| crystal | space group | system | measured | method | computed minimum direct band gap [eV] |
|---|---|---|---|---|---|
| GaN (gallium mononitride) | - | - | band gap 3.39 eV (300 K) | GW (G0W0@PBE) | 2.601 |
| InAlO3 | R3c | biaxial ε∥ = -2%, (0001) plane | - | HSE06@PBE | 4.220 |